We ran harmonic transition-state theory on r2SCAN+rVV10//rev-vdW-DF2 on the dissociation of adsorbed HCOOH into adsorbed CHOH and O on CO-precovered Ru(0001) (9.8 CO per nm²) (1.02 nm² cell) (remark: the same calculation in rev-vdW-DF2 missed its lab check on clean surfaces' barriers) and found that its base-10 logarithm of the forward reaction rate constant in s⁻¹ at 200 °C is -3.8, its base-10 logarithm of the forward reaction rate constant in s⁻¹ at 300 °C is -1.1, its base-10 logarithm of the forward reaction rate constant in s⁻¹ at 400 °C is 0.8 and its log10 of the reverse rate coefficient in s⁻¹ per surface site at 300 °C, for unit coverages of the reacting species is -0.5.
When the splitting of surface-bound Rh(CH₃C(CH₂)CH₃)Cl₂ into RhCl₂ and CH₃C(CH₂)CH₃ adsorbates on the aluminum/rhodium-terminated (110) face of RhAl is calculated with harmonic transition-state theory on optB88-vdW//rev-vdW-DF2 (remark: the same calculation in rev-vdW-DF2 missed its lab check on barriers; no saddle, as the path falls straight to the products), the base-10 logarithm of the forward reaction rate constant in s⁻¹ at 200 °C is 9.3, the base-10 logarithm of the forward reaction rate constant in s⁻¹ at 300 °C is 9.9, the base-10 logarithm of the forward reaction rate constant in s⁻¹ at 400 °C is 10.4 and the log10 of the reverse rate coefficient in s⁻¹ per surface site at 300 °C, for unit coverages of the reacting species is 9.1.
We ran harmonic transition-state theory on r2SCAN+rVV10//rev-vdW-DF2 on the reaction AlBrCl* → AlBr* + Cl* on Al-terminated Al3Ta(110) (remark: the same calculation in rev-vdW-DF2 missed its lab check on barriers) and found that its base-10 logarithm of the forward reaction rate constant in s⁻¹ at 200 °C is 5.9, its base-10 logarithm of the forward reaction rate constant in s⁻¹ at 300 °C is 7.2 and its base-10 logarithm of the forward reaction rate constant in s⁻¹ at 400 °C is 8.1.
We ran harmonic transition-state theory on optB88-vdW//rev-vdW-DF2 on CH₂NH₂* → CH₂* + NH₂* on Si-terminated Mo₃Si(110) (remark: the same calculation in rev-vdW-DF2 missed its lab check on barriers) and found that its base-10 logarithm of the forward reaction rate constant in s⁻¹ at 200 °C is 2.0, its base-10 logarithm of the forward reaction rate constant in s⁻¹ at 300 °C is 4.0, its base-10 logarithm of the forward reaction rate constant in s⁻¹ at 400 °C is 5.5 and its log10 of the reverse rate coefficient in s⁻¹ per surface site at 300 °C, for unit coverages of the reacting species is 1.2.
When the reaction cyclo[C(CH2CH3)CH2CH2CHCH]* → EtCpH* + H* on Rh(111) (EtCpH: 1-ethylcyclopentadiene) is calculated with harmonic transition-state theory on RPBE//rev-vdW-DF2, the base-10 logarithm of the forward reaction rate constant in s⁻¹ at 200 °C is 9.1, the base-10 logarithm of the forward reaction rate constant in s⁻¹ at 300 °C is 9.8, the base-10 logarithm of the forward reaction rate constant in s⁻¹ at 400 °C is 10.2 and the log10 of the reverse rate coefficient in s⁻¹ per surface site at 300 °C, for unit coverages of the reacting species is 6.8.
We ran harmonic transition-state theory on rev-vdW-DF2 on CH₃CH(CH₃)O(ads) → CH₃CHCH₃(ads) + O(ads) on Al-terminated Al₃Ti(110) (remark: this method missed its lab check on barriers; the barrier may be too low, as DFT didn't follow the whole path) and found that its base-10 logarithm of the forward reaction rate constant in s⁻¹ at 200 °C is 6.8, its base-10 logarithm of the forward reaction rate constant in s⁻¹ at 300 °C is 8.0, its base-10 logarithm of the forward reaction rate constant in s⁻¹ at 400 °C is 8.8 and its log10 of the reverse rate coefficient in s⁻¹ per surface site at 300 °C, for unit coverages of the reacting species is 1.4.
We ran harmonic transition-state theory on RPBE//rev-vdW-DF2 on the reaction MoH2Cp2* + O* → MoH2(Cp)* + cyclo[CH(O)CHCHCHCH]* on Mo(110) precovered with 6.8 O per nm² (1.75 nm² cell) (remark: the saddle has no imaginary mode on a rigid slab; the barrier may be too low, as DFT didn't follow the whole path; DFT didn't follow the whole path; may be too fast, as any rise to the separated fragments isn't counted) and found that its lg(kf/s⁻¹) at 200 °C, site-normalised, unit coverages is -1.5, its lg(kf/s⁻¹) at 300 °C, site-normalised, unit coverages is 1.1 and its lg(kf/s⁻¹) at 400 °C, site-normalised, unit coverages is 2.9.
We ran harmonic transition-state theory on RPBE//rev-vdW-DF2 on SiF₄(a) → SiF₃(a) + F(a) on the Ir(111) facet (remark: the reactant is unbound in this method, so this means little) and found that its base-10 logarithm of the forward reaction rate constant in s⁻¹ at 200 °C is -2.7, its base-10 logarithm of the forward reaction rate constant in s⁻¹ at 300 °C is -0.2 and its base-10 logarithm of the forward reaction rate constant in s⁻¹ at 400 °C is 1.6.
We ran harmonic transition-state theory on RPBE//rev-vdW-DF2 on the reaction C2H5* → CH3CH* + H* on W(110) and found that its base-10 logarithm of the forward reaction rate constant in s⁻¹ at 200 °C is 9.1, its base-10 logarithm of the forward reaction rate constant in s⁻¹ at 300 °C is 9.8, its base-10 logarithm of the forward reaction rate constant in s⁻¹ at 400 °C is 10.3 and its log10 of the reverse rate coefficient in s⁻¹ per surface site at 300 °C, for unit coverages of the reacting species is 5.0.
We ran harmonic transition-state theory on r2SCAN+rVV10//rev-vdW-DF2 on the reaction Mo(N(CH3)2)N* → Mo(N(CH3)2)* + N* on Mo/N-terminated β-Mo2N(001) (remark: the same calculation in rev-vdW-DF2 missed its lab check on barriers) and found that its base-10 logarithm of the forward reaction rate constant in s⁻¹ at 200 °C is -0.9, its base-10 logarithm of the forward reaction rate constant in s⁻¹ at 300 °C is 1.5, its base-10 logarithm of the forward reaction rate constant in s⁻¹ at 400 °C is 3.2 and its log10 of the reverse rate coefficient in s⁻¹ per surface site at 300 °C, for unit coverages of the reacting species is 6.8.
When CH₃C(C)CH* → CH₃CCH* + C* on Al/Sc-terminated Al₃Sc(111) is calculated with harmonic transition-state theory on rev-vdW-DF2 (remark: this method missed its lab check on barriers), the base-10 logarithm of the forward reaction rate constant in s⁻¹ at 200 °C is -2.0, the base-10 logarithm of the forward reaction rate constant in s⁻¹ at 300 °C is 0.6 and the base-10 logarithm of the forward reaction rate constant in s⁻¹ at 400 °C is 2.4.
When the reaction Ti(CH3)Cl3* + SiCl3* → Ti(CH3)Cl2* + SiCl4* on Si-terminated C54-TiSi2(111) is calculated with harmonic transition-state theory on r2SCAN+rVV10//rev-vdW-DF2 (remark: the same calculation in rev-vdW-DF2 missed its lab check on barriers; only an estimate, as no saddle converged), the lg(kf/s⁻¹) at 200 °C, site-normalised, unit coverages is -2.5, the lg(kf/s⁻¹) at 300 °C, site-normalised, unit coverages is 0.1 and the lg(kf/s⁻¹) at 400 °C, site-normalised, unit coverages is 1.9.
When the reaction NH2* + O* → NH* + OH* on Ni/Si-terminated NiSi(010) (axes b < a < c) is calculated with harmonic transition-state theory on RPBE//rev-vdW-DF2, the lg(kf/s⁻¹) at 200 °C, site-normalised, unit coverages is 3.8, the lg(kf/s⁻¹) at 300 °C, site-normalised, unit coverages is 5.4, the lg(kf/s⁻¹) at 400 °C, site-normalised, unit coverages is 6.5 and the log10 of the reverse rate coefficient in s⁻¹ per surface site at 300 °C, for unit coverages of the reacting species is 5.9.
When the reaction Al(iPr-amd)I* → Al(iPr-amd)* + I* on Al/Ni-terminated NiAl(110) (iPr-amd: N,N'-diisopropylacetamidinate) is calculated with harmonic transition-state theory on optB88-vdW//rev-vdW-DF2 (remark: the same calculation in rev-vdW-DF2 missed its lab check on barriers; a bond is so stretched that an adsorbate may be little more than its pieces), the base-10 logarithm of the forward reaction rate constant in s⁻¹ at 200 °C is 11.0, the base-10 logarithm of the forward reaction rate constant in s⁻¹ at 300 °C is 11.2 and the base-10 logarithm of the forward reaction rate constant in s⁻¹ at 400 °C is 11.3.
We ran harmonic transition-state theory on optB88-vdW//rev-vdW-DF2 on the elementary step cyclo[C(O)CH₂CHCHCHCHCH₂CH]* + O* -> cyclo[C(O)CH₂CHCHCHCHCHCH]* + OH* on the Cu(111) surface (remark: the same calculation in rev-vdW-DF2 missed its lab check on barriers) and found that its lg(kf/s⁻¹) at 200 °C, site-normalised, unit coverages is 9.6, its lg(kf/s⁻¹) at 300 °C, site-normalised, unit coverages is 10.2, its lg(kf/s⁻¹) at 400 °C, site-normalised, unit coverages is 10.6 and its log10 of the reverse rate coefficient in s⁻¹ per surface site at 300 °C, for unit coverages of the reacting species is 5.2.
When the reaction SiIN(C(CH3)(NCH3))(CH3)* → SiN(C(CH3)(NCH3))(CH3)* + I* on Ru/Si-terminated CsCl-type RuSi(110) is calculated with harmonic transition-state theory on r2SCAN+rVV10//rev-vdW-DF2 (remark: the same calculation in rev-vdW-DF2 missed its lab check on barriers; the surface itself rearranges), the base-10 logarithm of the forward reaction rate constant in s⁻¹ at 200 °C is 8.1, the base-10 logarithm of the forward reaction rate constant in s⁻¹ at 300 °C is 8.9, the base-10 logarithm of the forward reaction rate constant in s⁻¹ at 400 °C is 9.4 and the log10 of the reverse rate coefficient in s⁻¹ per surface site at 300 °C, for unit coverages of the reacting species is 9.7.